Crystal	Symmetry	System	Theory	out-of-plane (c-axis) ρλ product [10⁻¹⁶ Ω m²]
SrAg2GeP	I4mm	-	r2SCAN	26.28
tetragonal Ti4RhAg	P4/mmm, no. 123	-	r2SCAN	26.66
rhombohedral ZnAu	R-3m, no. 166	1 + 1 superlattice	PBEsol	8.047
Sc2Cu2C	R-3m	-	r2SCAN	19.68
tetragonal LaCo2B2	I4/mmm, no. 139	-	r2SCAN	12.14
trigonal Ta2Nb2CN	P3m1, no. 156	-	r2SCAN	9.794
tetragonal Ta3TiMo2	P4/mmm, no. 123	-	r2SCAN	17.69
hexagonal NbRuCu	P6_3/mmc, no. 194	-	r2SCAN	11.46
rhombohedral Sn3C	R-3m, no. 166	-	r2SCAN	14.02
rhombohedral Ba2Mg3Al	R-3m, no. 166	-	r2SCAN	15.14
tetragonal Y2HfIn3	P4/mmm, no. 123	on the lattice of Sc2HfIn3	PBEsol	28.17
SrNi2P2	I4/mmm	-	r2SCAN	25.71